Simulation summary

SiH2I2* → SiHI2* + H* on O-precovered, Si-terminated tetragonal WSi2(112) (12.9 O/nm²), lateral cell area: 1.24 nm² | harmonic transition-state theory on optB88-vdW//rev-vdW-DF2 (remark: the same calculation in rev-vdW-DF2 missed its lab check on clean surfaces' barriers; the surface itself rearranges; may include a further rebuilding of the surface) | log10 of the reverse rate coefficient in s⁻¹ per surface site at 300 °C, for unit coverages of the reacting species -0.4 | log10 of the reactive sticking probability at 300 °C, assuming no blocking by the layer -7.7
reaction Ru(C6H6)(chd)* + O* → Ru(cyclo[CCHCHCHCHCH])(chd)* + OH* on Ru(10-11), chd: 1,3-cyclohexadiene | harmonic transition-state theory on optB88-vdW//rev-vdW-DF2 (remark: the same calculation in rev-vdW-DF2 missed its lab check on barriers; an adsorbate's ring lies on the surface, and has nearly left its metal) | log10 of the reverse rate coefficient in s⁻¹ per surface site at 300 °C, for unit coverages of the reacting species -19.5
N2O* → N2* + O* on Mo(110) precovered with 8.9 Cl/nm², lateral cell area: 1.12 nm² | harmonic transition-state theory on optB88-vdW//rev-vdW-DF2 (remark: the same calculation in rev-vdW-DF2 missed its lab check on clean surfaces' barriers; the layer rearranges into a higher form than its reference, and a lower one may exist; the barrier may be far too high, as the path may not begin at the reactant's lowest pose) | log10 of the reverse rate coefficient in s⁻¹ per surface site at 300 °C, for unit coverages of the reacting species -20.2